* calcium palladium antimonide (Ca3Pd13Sb2) (space group No. 123): r2SCAN mass per unit volume 9.07 g/cm3, energy relative to competing phases 29 meV per atom, cohesive energy Ec 4.13 eV per atom, Fermi-level density of states 0.25 per eV per atom
* magnesium aluminum sulfide (MgAl2S4) (space group No. 166): r2SCAN mass per unit volume 2.32 g/cm3, energy relative to competing phases 27 meV per atom, cohesive energy Ec 4.33 eV per atom
* K2NiF4-type K2ZnF4: r2SCAN+rVV10 mass per unit volume 3.47 g/cm3, energy relative to competing phases -3 meV per atom, cohesive energy Ec 3.92 eV per atom
* gillespite-type CaCrSi4O10: r2SCAN+U mass per unit volume 2.93 g/cm3, energy relative to competing phases 24 meV per atom
* RbIrSn4 intermetallic (space group No. 140): PBE mass per unit volume 6.62 g/cm3, energy relative to competing phases 10 meV per atom, cohesive energy Ec 3.69 eV per atom, Fermi-level density of states 0.17 per eV per atom
* ruthenium aluminum silicide (Ru4AlSi3) (space group No. 123): r2SCAN mass per unit volume 8.54 g/cm3, cohesive energy Ec 6.08 eV per atom, Fermi-level density of states 0.18 per eV per atom
* BaIrAl intermetallic (space group No. 129): r2SCAN+rVV10 mass per unit volume 7.95 g/cm3, energy relative to competing phases 105 meV per atom, cohesive energy Ec 5.10 eV per atom, Fermi-level density of states 0.44 per eV per atom
* barium copper selenide (BaCu3Se3) (space group No. 63): r2SCAN mass per unit volume 6.08 g/cm3, energy relative to competing phases 39 meV per atom, cohesive energy Ec 3.83 eV per atom, Fermi-level density of states 0.47 per eV per atom
* PrRhGe3 (space group I4mm): r2SCAN mass per unit volume 7.82 g/cm3, energy relative to competing phases -19 meV per atom, Fermi-level density of states 0.29 per eV per atom
* NdSBr (space group No. 14): r2SCAN mass per unit volume 4.96 g/cm3, energy relative to competing phases -16 meV per atom [expt.: density = 5.1 g/cm³ (monoclinic, X-ray density)]
* Te2SeI2 (space group No. 166): optB86b-vdW mass per unit volume 5.81 g/cm3, Fermi-level density of states 0.798 per eV per atom
* ZrGeTe (space group P4/nmm), no spin: r2SCAN+rVV10 mass per unit volume 7.07 g/cm3, cohesive energy Ec 5.10 eV per atom, Fermi-level density of states 0.177 per eV per atom [expt.: ZrGeTe (tetragonal, P4/nmm): density = 7.66 g/cm³ (X-ray density)]
* strontium ruthenium phosphide (SrRu6P4) (space group No. 187): r2SCAN mass per unit volume 8.68 g/cm3, energy relative to competing phases 83 meV per atom, cohesive energy Ec 5.47 eV per atom, Fermi-level density of states 0.41 per eV per atom
* silver copper iodide (AgCuI2) (space group No. 115): r2SCAN+rVV10 mass per unit volume 5.81 g/cm3, energy relative to competing phases 32 meV per atom, cohesive energy Ec 2.75 eV per atom
* barium molybdenum arsenide (BaMo2As2) (space group No. 71): r2SCAN mass per unit volume 7.19 g/cm3, cohesive energy Ec 4.44 eV per atom, Fermi-level density of states 0.408 per eV per atom
* Ca4AuSi3 (space group Amm2): r2SCAN mass per unit volume 3.74 g/cm3, energy relative to competing phases 21 meV per atom, cohesive energy Ec 3.87 eV per atom, Fermi-level density of states 0.46 per eV per atom
* Ca3Ni8Rh intermetallic (space group No. 166): r2SCAN mass per unit volume 6.59 g/cm3, energy relative to competing phases 2 meV per atom, cohesive energy Ec 4.24 eV per atom, Fermi-level density of states 0.72 per eV per atom
* tungsten rhenium silicide (W2ReSi6) (space group No. 71): PBEsol mass per unit volume 10.07 g/cm3, Fermi-level density of states 0.24 per eV per atom
* ZnInIO6 (space group No. 149): r2SCAN+rVV10 mass per unit volume 6.46 g/cm3, cohesive energy Ec 3.64 eV per atom
* corderoite (Hg3S2Cl2) (space group I213): r2SCAN mass per unit volume 6.60 g/cm3, energy relative to competing phases -64 meV per atom, cohesive energy Ec 1.96 eV per atom [expt.: density = 6.845 g/cm³ (corderoite, calculated from X-ray cell)]
* europium nickel rhodium iodide (Eu2NiRhI) (space group No. 187): r2SCAN+rVV10 mass per unit volume 7.62 g/cm3, energy relative to competing phases -36 meV per atom, cohesive energy Ec 4.24 eV per atom, Fermi-level density of states 1.26 per eV per atom
* lanthanum ruthenium germanide (LaRuGe) (space group No. 63): r2SCAN mass per unit volume 7.79 g/cm3, energy relative to competing phases 71 meV per atom, cohesive energy Ec 5.37 eV per atom, Fermi-level density of states 0.75 per eV per atom
* thallium strontium fluoride (Tl2SrF4) (space group No. 139): vdW-DF-cx mass per unit volume 6.88 g/cm3, energy relative to competing phases 12 meV per atom
* strontium gallium niobium oxide (Sr2GaNbO6) (space group No. 87): r2SCAN mass per unit volume 5.88 g/cm3, energy relative to competing phases -28 meV per atom, cohesive energy Ec 5.97 eV per atom